surface reaction N2H4(ads) → 2 NH2(ads) on Mo(110) with 1.7 preadsorbed Cp ligands per nm², periodic surface cell of 1.75 square nanometres / harmonic transition-state theory on RPBE//rev-vdW-DF2 (remark: any barrier to entering the layer is left out) / log10(reaction probability per collision from the gas) at 300 °C, site blocking by the layer ignored: -1.2